First-principles data

Calculations on Mg2Ni3Zn in R-3m with DFT-r2SCAN yield a G of 53 GPa and an E of 138 GPa. Calculations on YNi2Ge3 in I4/mmm with DFT-r2SCAN yield a G of 61 GPa and an E of 158 GPa. With r2SCAN+rVV10, we obtain for NSc2 in R-3m a G of 57 GPa and an E of 145 GPa. Calculations on BSeTa in R-3m with DFT-r2SCAN yield a G of 39 GPa and an E of 96 GPa. Calculations on Sc3Ni2 in P4/mbm with r2SCAN+rVV10 yield a G of 16 GPa and an E of 47 GPa. With r2SCAN+rVV10, we obtain for FeSbSe in P2_1/c a G of 97 GPa and an E of 230 GPa. With DFT-r2SCAN, we obtain for GeMn6N2Zn in P4/mmm a G of 64 GPa and an E of 161 GPa. Calculations on Cu2ScO4 in C2/c with r2SCAN+U yield a G of 79 GPa and an E of 207 GPa. Calculations on Al5Cu7Zr in Imm2 with DFT-r2SCAN yield a G of 86 GPa and an E of 214 GPa. With DFT-r2SCAN, we obtain for MnPtF6 in R-3 a G of 22 GPa and an E of 52 GPa. Calculations on CaO4Sc2 in Fd-3m with DFT-r2SCAN yield a G of 52 GPa and an E of 139 GPa. With DFT-r2SCAN, we obtain for DyNiGa4 in Cmcm a G of 53 GPa and an E of 135 GPa.